- amorphous In-Ga-Zn-O (In:Ga:Zn = 3:2:1), O atom (of a hydroxyl; neighbours Zn at 2.20 Å (which has 4 O), In at 2.24 Å (6 O), In at 2.26 Å (5 O); H at 0.968 Å; 0.97 Å from the defect) at interstitial H (charge -1; as a hydroxyl; nearest metals In at 2.6 Å, Zn at 2.6 Å, In at 2.7 Å, Ga at 2.8 Å and Ga at 3.0 Å): LAK ΔSCF on r²SCAN geometries (remark: a learned potential made the glass; it may ionize in a larger cell; metals trap two of the electrons, and in HSE06 such forms are almost never as stable as charge +1; without the cell's charged background, about 0.2 eV higher per unit of positive charge) ΔBE(O 1s) relative to the O mean in the defect-free film 1.54 eV
- adsorbate-free Mo(110), O atom (bonded to C and Hf, and to Mo of the surface; one of 3 alike) of intact adsorbed Hf(OtBu)4, adsorbed at a surface density of 0.65 × 10¹⁴ per cm²: RPBE ΔSCF on r²SCAN+rVV10 geometries (remark: not checked against measurements) core-level O 1s binding-energy shift (relative to O bonded to C and Hf in gaseous Hf(OtBu)4, after adding the adsorbate-free surface's work function) -0.38 eV
- Al2O3 on GaN(0001), O atom (bonded to 3 Al at 1.84 to 1.95 Å; 2.7 Å from the defect's centre; 3.2 Å into the amorphous Al2O3 from the interface at the Ga face (0001) of GaN) at an O vacancy (charge +2; 1.1 Å into the amorphous Al2O3 from the interface at the Ga face (0001) of GaN) in a stack: HSE06 ΔSCF (remark: atoms' shifts narrowly missed their lab check; one small model of the interface; the glass has partly ordered; includes a wider rearrangement of the stack) core-level shift (CLS) of O 1s from its mean binding energy inside the pristine (defect-free) amorphous Al2O3 0.20 eV
- non-crystalline HfO2 layer over a non-crystalline SiO2 underlayer, O atom (bonded to 1 Si at 1.66 Å and 2 Hf at 2.01 to 2.36 Å; 5.2 Å from the defect's centre; 1.1 Å into the amorphous HfO2 from the interface) at an O vacancy with added H (charge +3; 0.9 Å into the amorphous HfO2 from the interface) in a stack: HSE06 ΔSCF (remark: atoms' shifts narrowly missed their lab check; one small model of the interface; includes a wider rearrangement of the stack; atoms move off their sites; the passivant doesn't stay bonded at the defect) core-level shift (CLS) of O 1s from its mean binding energy inside the pristine (defect-free) amorphous HfO2 2.15 eV
- clean amorphous HfO2, O atom (in CH3O; bonded to C, and to Hf of the surface) of reacted MeOH (split into CH3O (on Hf) and H (on O)), adsorbed at a surface density of 0.84 × 10¹⁴ per cm²: PBEsol ΔSCF on r²SCAN+rVV10 geometries (remark: not checked against measurements; one small patch, and a learned potential made the glass; other products may be lower) O 1s XPS chemical shift referenced to gaseous methanol (O bonded to H and C) -3.00 eV
- amorphous In-Ga-Zn oxide (In:Ga:Zn = 1:4:1), O atom (neighbours Ga at 1.85 Å (which has 4 O), Ga at 1.92 Å (4 O), Ga at 2.06 Å (4 O); 2.32 Å from the defect) at an O vacancy holding one H (charge +1; as H on metal; the missing O was bonded to 3 Ga and 1 Zn; nearest metals Ga at 1.8 Å, Ga at 2.0 Å, Ga at 2.4 Å, Zn at 2.6 Å and Ga at 3.6 Å): HSE06 ΔSCF on r²SCAN geometries (remark: not checked against measurements; a learned potential made the glass; without the cell's charged background, about 0.2 eV higher per unit of positive charge) ΔBE(O 1s) relative to the O mean in the defect-free film 0.69 eV
- ZrO2/SiO2 (IL)/Si(001), O atom (bonded to 2 Si at 1.61 to 1.70 Å with an angle of 160°; 1.7 Å from the defect's centre; at the Si/SiO2 interface at the channel's lower face) at a Si dangling bond (backed by two Si and one O) (charge -1; 0.1 Å into the Si from the Si/SiO2 interface at the channel's lower face) in a stack: PBEsol ΔSCF on HSE06 geometries (remark: atoms' shifts narrowly missed their lab check; one small model of the interface) O 1s BE shift vs. the same atom without the defect -0.90 eV, initial-state O 1s binding energy shift relative to the same atom in the defect-free structure -0.67 eV, O 1s chemical shift due to final-state effects, relative to the same atom in the defect-free system -0.23 eV
- ordered Hf0.5Zr0.5O2 (space group Pc), titanium-aluminum pair (Ti_Hf–Al_Zr), polar orthorhombic phase, Hf and Zr in alternate (001) planes, charge -1, atom: O with 1 Ti at 1.89 Å, 1 Zr at 2.06 Å and 1 Hf at 2.17 Å, 1.9 Å from the defect: HSE06 ΔSCF on r²SCAN geometries (remark: such values missed their lab check) O 1s core-level shift relative to the same site in the perfect crystal -0.75 eV, O 1s binding energy minus its site-averaged value in the defect-free lattice -0.52 eV
- amorphous In-Ga-Zn oxide (In:Ga:Zn = 3:1:1), O atom (of a hydroxyl; neighbours In at 2.18 Å (which has 6 O), In at 2.23 Å (5 O), In at 2.32 Å (5 O); H at 0.998 Å; 1.0 Å from the defect) at interstitial H (charge +1; as a hydroxyl; nearest metals In at 2.6 Å, Ga at 2.7 Å, In at 2.7 Å, In at 2.9 Å and In at 3.0 Å): r²SCAN ΔSCF (remark: a learned potential made the glass; without the cell's charged background, about 0.2 eV higher per unit of positive charge) ΔBE(O 1s) relative to the O mean in the defect-free film 1.70 eV
- Al2O3/Al0.25Ga0.75N(0001) stack, O atom (bonded to 3 Al at 1.71 to 1.83 Å; 4.4 Å from the defect's centre; 5.0 Å into the amorphous Al2O3 from the interface at the Ga face (0001) of Al0.25Ga0.75N) at an O vacancy (charge +2; 3.6 Å into the amorphous Al2O3 from the interface at the Ga face (0001) of Al0.25Ga0.75N) in a stack: PBEsol ΔSCF on HSE06 geometries (remark: atoms' shifts narrowly missed their lab check; one small model of the interface; the glass has partly ordered; includes a wider rearrangement of the stack) O 1s BE shift vs. the same atom without the defect 0.58 eV, initial-state O 1s binding energy shift relative to the same atom in the defect-free structure 0.54 eV, O 1s chemical shift due to final-state effects, relative to the same atom in the defect-free system 0.04 eV
- β-Ga2O3 (space group C2/m), Be on Ga's site next to S on O's site, charge +1, on the Ga site with 4 O at 1.84 to 1.87 Å and the O site with 3 Ga at 1.84 to 1.94 Å, atom: O with 1 S at 1.71 Å and 2 Ga at 1.93 to 2.12 Å, 1.7 Å from the defect: r²SCAN ΔSCF (remark: such values missed their lab check) O 1s core-level shift relative to the same site in the perfect crystal 2.04 eV, O 1s binding energy minus its site-averaged value in the defect-free lattice 1.81 eV, initial-state O 1s binding-energy shift with respect to the corresponding site in the pristine crystal 2.29 eV, final-state relaxation contribution to the O 1s BE shift from the perfect-lattice value at the same site -0.25 eV
- α-cristobalite SiO2(101) with 4.9 Q³ silanols/nm², O atom (in C9H22O4V; bonded to H and V; accepting 2 H bonds from O, donating an H bond to O) of the adsorbed product of the step O-H* + VO(OiPr)3 → O-V(OH)(OiPr)3*, adsorbed at a surface density of 0.61 × 10¹⁴ per cm²: PBEsol ΔSCF on r²SCAN+rVV10 geometries (remark: not checked against measurements; the product may have lower forms) core-level O 1s binding-energy shift (relative to O bonded to V in gaseous VO(OiPr)3) 0.55 eV
- bare monoclinic-phase ZrO2 (-111) substrate, O atom (bonded to 2 H, and to Zr of the surface; donating an H bond to O) of intact adsorbed H2O, adsorbed at a surface density of 0.75 × 10¹⁴ per cm²: HSE06 ΔSCF on r²SCAN+rVV10 geometries (remark: not checked against measurements; at best metastable, as a reacted form is lower) O 1s CLS relative to O coordinated to 2 H in an isolated H2O molecule -1.69 eV
- Si4O5N2 on Si(001), O atom (bonded to 2 Si at 1.60 to 1.61 Å with an angle of 164°; 3.5 Å from the defect's centre; 0.6 Å into the amorphous Si4O5N2 from the interface) at a Si dangling bond (backed by three Si, a model of the Pb1 centre) with added SH (charge 0; 0.4 Å into the Si from the interface) in a stack: PBEsol ΔSCF on HSE06 geometries (remark: atoms' shifts narrowly missed their lab check; one small model of the interface) O 1s BE shift vs. the same atom without the defect 0.10 eV, initial-state O 1s binding energy shift relative to the same atom in the defect-free structure 0.13 eV, O 1s chemical shift due to final-state effects, relative to the same atom in the defect-free system -0.03 eV
- amorphous oxide of In and Ga in the atomic ratio 2:1, O atom (neighbours Ga at 1.92 Å (which has 3 O), In at 2.19 Å (6 O), In at 2.21 Å (5 O), In at 2.42 Å (6 O); 2.7 Å from the defect) at an O vacancy (charge 0; the missing O was bonded to 2 In and 2 Ga; nearest metals Ga at 1.6 Å, Ga at 1.7 Å, In at 2.6 Å, In at 2.8 Å and Ga at 3.4 Å): LAK ΔSCF on r²SCAN geometries (remark: not checked against measurements; a learned potential made the glass; includes a lasting rearrangement of the glass) ΔBE(O 1s) relative to the O mean in the defect-free film 0.56 eV
- amorphous oxide of In and Zn in the atomic ratio 2:1, O atom (of a hydroxyl; neighbours In at 2.08 Å (which has 5 O), In at 2.10 Å (5 O); H at 0.997 Å; 1.0 Å from the defect) at interstitial H (charge +1; as a hydroxyl; nearest metals Zn at 2.5 Å, In at 2.6 Å, In at 2.7 Å, In at 3.1 Å and Zn at 3.1 Å): r²SCAN ΔSCF (remark: a learned potential made the glass; includes a lasting rearrangement of the glass; without the cell's charged background, about 0.2 eV higher per unit of positive charge) ΔBE(O 1s) relative to the O mean in the defect-free film 1.04 eV